Simulation summary

| Crystal | System | Method | Remark | Result |
|---|---|---|---|---|
| gaseous SiHBr3 | name: tribromosilane | CCSD(T)//ωB97X-D3(BJ) | - | vertical ionization energy 10.83 eV; adiabatic ionization energy 10.41 eV |
| gaseous ZrEtCl2 | name: dichloro(ethyl)zirconium | CCSD(T)//ωB97X-D3(BJ) | not checked against measurements | vertical ionization energy 6.91 eV; adiabatic ionization energy 6.80 eV; vertical electron affinity 0.65 eV |
| gaseous Cu(NH2) | name: amidocopper | CCSD(T)//ωB97X-D3(BJ) | not checked against measurements | vertical ionization energy 8.45 eV; adiabatic ionization energy 7.95 eV; vertical electron affinity 0.68 eV; adiabatic electron affinity 0.69 eV; anion vertical detachment energy 0.75 eV |
| gaseous GaCl3(NH3) | name: amminetrichlorogallium | PBE0-D3(BJ)//ωB97X-D3(BJ) | not checked against measurements | vertical ionization energy 10.55 eV; adiabatic ionization energy 10.05 eV; vertical electron affinity 0.26 eV; adiabatic electron affinity (the anion is in loosely held pieces) 0.91 eV; anion vertical detachment energy (the anion is in loosely held pieces) 3.47 eV |
| gaseous Mo(EtCp)(NO) | name: (ethylcyclopentadienyl)(nitrosyl)molybdenum | PBE0-D3(BJ)//ωB97X-D3(BJ) | not checked against measurements; a ground state's spin is unsure | vertical ionization energy 6.44 eV; adiabatic ionization energy 6.17 eV; vertical electron affinity 1.04 eV; adiabatic electron affinity 1.24 eV |
| gaseous TaCl3(NEtMe) | name: trichloro(ethylmethylamido)tantalum | ωB97M-V//ωB97X-D3(BJ) | not checked against measurements | vertical ionization energy 6.97 eV; adiabatic ionization energy 6.44 eV; vertical electron affinity 0.65 eV |
| gaseous Ru(CO)3(CNMe) | name: tricarbonyl(methyl isocyanide)ruthenium | r2SCAN-D4//ωB97X-D3(BJ) | not checked against measurements | vertical ionization energy 7.66 eV; adiabatic ionization energy 6.90 eV; vertical electron affinity 0.93 eV; adiabatic electron affinity 1.55 eV; anion vertical detachment energy 2.16 eV |
| gaseous Zr(vinyl)Cl3 | name: trichloro(vinyl)zirconium | r2SCAN-D4//ωB97X-D3(BJ) | not checked against measurements | vertical ionization energy 10.05 eV; adiabatic ionization energy 9.17 eV; vertical electron affinity 0.73 eV; adiabatic electron affinity 1.33 eV; anion vertical detachment energy 1.70 eV |
| gaseous P(vinyl)3 | name: trivinylphosphine | ωB97M-V//ωB97X-D3(BJ) | not checked against measurements | vertical ionization energy 8.26 eV; adiabatic ionization energy 7.58 eV |
| gaseous MoHF4 | name: tetrafluorohydridomolybdenum | B2GP-PLYP-D3(BJ)//ωB97X-D3(BJ) | not checked against measurements | vertical ionization energy 10.12 eV; vertical electron affinity 2.07 eV; adiabatic electron affinity 3.14 eV; anion vertical detachment energy 3.72 eV |
| gaseous Mo(cod)(CO)2 | name: dicarbonyl(1,5-cyclooctadiene)molybdenum | B2GP-PLYP-D3(BJ)//ωB97X-D3(BJ) | not checked against measurements | vertical ionization energy 6.75 eV; adiabatic ionization energy 6.57 eV; vertical electron affinity 0.87 eV; adiabatic electron affinity 1.08 eV; anion vertical detachment energy 1.41 eV |
| gaseous Al(EtCp) | name: (ethylcyclopentadienyl)aluminium | ωB97M-V//ωB97X-D3(BJ) | not checked against measurements | vertical ionization energy 7.83 eV; adiabatic ionization energy 7.50 eV |
| gaseous InBr2 | name: indium dibromide | ωB97M-V//ωB97X-D3(BJ) | not checked against measurements | vertical ionization energy 8.73 eV; adiabatic ionization energy 7.80 eV; vertical electron affinity 2.70 eV; adiabatic electron affinity 3.30 eV; anion vertical detachment energy 3.68 eV |
| gaseous ZrF2Cl | name: chlorodifluorozirconium | CCSD(T)//ωB97X-D3(BJ) | - | vertical ionization energy 8.17 eV |
| gaseous W(C6H6)(CO)2 | name: (benzene)dicarbonyltungsten | ωB97M-V//ωB97X-D3(BJ) | not checked against measurements | vertical ionization energy 6.82 eV; adiabatic ionization energy 6.61 eV; vertical electron affinity 1.05 eV; adiabatic electron affinity 1.35 eV |
| gaseous PtF3 | name: platinum trifluoride | PBE0-D3(BJ)//ωB97X-D3(BJ) | not checked against measurements | vertical ionization energy 11.79 eV; vertical electron affinity 3.39 eV; adiabatic electron affinity 3.67 eV; anion vertical detachment energy 4.03 eV |
| gaseous RhCl4 | name: rhodium tetrachloride | PBE0-D3(BJ)//ωB97X-D3(BJ) | not checked against measurements | vertical ionization energy 10.11 eV; adiabatic ionization energy 9.76 eV; vertical electron affinity 3.94 eV; adiabatic electron affinity 4.67 eV; anion vertical detachment energy 4.94 eV |
| gaseous ZnCl(O2CH) | name: chloro(formato)zinc | CCSD(T)//ωB97X-D3(BJ) | not checked against measurements | vertical ionization energy 11.45 eV; adiabatic ionization energy (the cation is rearranged) 10.94 eV; adiabatic electron affinity 0.90 eV; anion vertical detachment energy 2.25 eV |
| gaseous InMe2(GeH3) | name: (germyl)dimethylindium | r2SCAN-D4//ωB97X-D3(BJ) | not checked against measurements | vertical ionization energy 8.51 eV; adiabatic ionization energy 7.71 eV; vertical electron affinity 0.24 eV; adiabatic electron affinity 0.84 eV; anion vertical detachment energy 1.52 eV |
| gaseous GeFBr | name: bromofluorogermylene | B2GP-PLYP-D3(BJ)//ωB97X-D3(BJ) | - | vertical ionization energy 10.52 eV |
| gaseous SiMe3(nBu) | name: butyltrimethylsilane | PBE0-D3(BJ)//ωB97X-D3(BJ) | not checked against measurements | vertical ionization energy 9.42 eV; adiabatic ionization energy 8.53 eV |
| gaseous HfCl3(SMe) | name: trichloro(methanethiolato)hafnium | ωB97M-V//ωB97X-D3(BJ) | not checked against measurements | vertical ionization energy 9.78 eV; adiabatic ionization energy 9.23 eV; vertical electron affinity 0.55 eV; adiabatic electron affinity 1.05 eV; anion vertical detachment energy 1.92 eV |
| gaseous CH2OH | name: hydroxymethyl radical | r2SCAN-D4//ωB97X-D3(BJ) | not checked against measurements | vertical ionization energy 8.24 eV |
| gaseous C2F5CH2OH | name: 2,2,3,3,3-pentafluoro-1-propanol | B2GP-PLYP-D3(BJ)//ωB97X-D3(BJ) | - | vertical ionization energy 11.76 eV; adiabatic ionization energy 10.89 eV |
| gaseous Co(OH) | name: hydroxocobalt | PBE0-D3(BJ)//ωB97X-D3(BJ) | not checked against measurements; not a one-electron transition, so may not be a spectrum's first strong band | vertical ionization energy 8.00 eV |
| gaseous SiMe2(vinyl) | name: dimethyl(vinyl)silicon | r2SCAN-D4//ωB97X-D3(BJ) | not checked against measurements | vertical ionization energy 7.14 eV; adiabatic ionization energy 6.26 eV; vertical electron affinity 0.41 eV; adiabatic electron affinity 0.85 eV; anion vertical detachment energy 1.39 eV |
| gaseous SiMe2(OSiMe3) | name: dimethyl(trimethylsiloxo)silicon | PBE0-D3(BJ)//ωB97X-D3(BJ) | not checked against measurements | vertical ionization energy 7.10 eV; adiabatic ionization energy 5.79 eV; vertical electron affinity 0.21 eV; adiabatic electron affinity 0.90 eV; anion vertical detachment energy 1.58 eV |
| gaseous BCl2(acac) | name: (acetylacetonato)dichloroborane | PBE0-D3(BJ)//ωB97X-D3(BJ) | not checked against measurements | vertical ionization energy 9.54 eV; adiabatic ionization energy 9.05 eV; vertical electron affinity 1.02 eV; adiabatic electron affinity 1.42 eV; anion vertical detachment energy 1.77 eV |
| gaseous n-C3F7OCF=CF2 | name: perfluoro(propyl vinyl ether) | PBE0-D3(BJ)//ωB97X-D3(BJ) | - | vertical ionization energy 10.35 eV; adiabatic ionization energy 9.27 eV |
| gaseous CuCp(PMe3) | name: (cyclopentadienyl)(trimethylphosphine)copper | ωB97M-V//ωB97X-D3(BJ) | not checked against measurements | vertical ionization energy 7.02 eV; adiabatic ionization energy 6.82 eV |
| gaseous Os(OH)4 | name: tetrahydroxoosmium | CCSD(T)//ωB97X-D3(BJ) | not checked against measurements; a ground state's spin is unsure | vertical ionization energy 8.79 eV; adiabatic ionization energy 8.29 eV; vertical electron affinity 1.97 eV; adiabatic electron affinity 2.52 eV |
| gaseous YCl3(C2H4) | name: trichloro(ethylene)yttrium | PBE0-D3(BJ)//ωB97X-D3(BJ) | not checked against measurements | vertical ionization energy 10.55 eV; vertical electron affinity 1.03 eV; adiabatic electron affinity 1.94 eV; anion vertical detachment energy 2.82 eV |